the Σ41 (540)[001] symmetric tilt grain boundary in CsCl-type RhAl was studied in r²SCAN (remark: not checked against measurements; a lower structure may exist), where its Griffith work of fracture to the crystal's plain, relaxed surfaces equals 2.87 J/m2.